tetragonal Mg2TiAu3(1 0 1) surface (P4/mmm) (12.0-Å-thick slab) was studied in DFT-PBEsol, where its theoretical E_gap equals 0.0 eV.
Within hybrid DFT (HSE06), the (100) surface of CdHg2SeTe2 (Cmc21) (6.7 Å film) is found to have a theoretical E_gap of 2.1 eV.